Task: estimate the r2SCAN+U result for SrCeO2Br (Cmc21).
Answer: average Bader volume per Sr atom 18.9 Å³, average Bader volume per Ce atom 21.5 Å³, average Bader volume per O atom 15.4 Å³ and average Bader volume per Br atom 41.4 Å³